Simulation summary

NaInTe2 (I-42d), temperature: 300 / Boltzmann equation in r2SCAN / direction-averaged lattice contribution to the thermal conductivity at 300 K from Boltzmann transport theory at the r2SCAN level 0.73 W/(m K) / lattice thermal conductivity along the least conductive direction at 300 K (BTE, r2SCAN) 0.71 W/(m K) / anisotropy factor κ_lat(max)/κ_lat(min) at T = 300 K from the BTE with the r2SCAN meta-GGA 1.04 / r2SCAN average phonon linewidth-to-frequency ratio at 300 K 4.8 % / off-diagonal share of the lattice thermal conductivity at 300 K from r2SCAN Boltzmann transport 14.87 %
HfGeTe4 (Pm), temperature: 300 / Boltzmann equation in r2SCAN+rVV10 / direction-averaged lattice contribution to the thermal conductivity at 300 K from Boltzmann transport theory at the r2SCAN level 2.65 W/(m K) / mean relative phonon linewidth at 300 K (dispersion-corrected r2SCAN) 1.3 % / off-diagonal share of the lattice thermal conductivity at 300 K from r2SCAN Boltzmann transport 2.74 %